Computed values

Task: estimate the r2SCAN on r2SCAN+rVV10 geometries result for a surface Mo atom (bonded to 10 Mo, and to Al of the adsorbate; 0.1 Å below the adsorbate-free surface's top heavy atom) beside intact adsorbed AlMeCl2 on clean (110) surface of molybdenum (surface coverage 0.89 nm⁻²) (remark: at best metastable, as a reacted form is lower).
Answer: net Bader charge of the molybdenum atom in the ground state -0.48 e and Bader charge of Mo with the core hole (hole charge included) -0.94 e

Task: estimate the r2SCAN on r2SCAN+rVV10 geometries result for a Mo atom (bonded to 6 C) of intact adsorbed Mo(CO)6 on HfO$_{2}$ (amorphous, 6.7 surface F per nm²) (surface coverage 0.84 nm⁻²) (remark: one small patch, and a learned potential made the glass; the surface is metastable, as it has a lower form).
Answer: net Bader charge of the molybdenum atom in the ground state 1.41 e, Bader charge of Mo with the core hole (hole charge included) 1.13 e and core-hole-induced increase in the adsorbate's Bader electron count (overestimates CT) 0.06

Task: estimate the DFT-r2SCAN result for the vacancy-H pair (V$_\text{S}$–H$_\text{i}$) in molybdenite (moly disulfide) [No. 194] (2H polytype, at the measured lattice, charge +1, atom: Mo with 1 H at 2.05 Å and 5 S at 2.39 Å, 2.0 Å from the defect).
Answer: net Bader charge on Mo in the ground state 1.21 e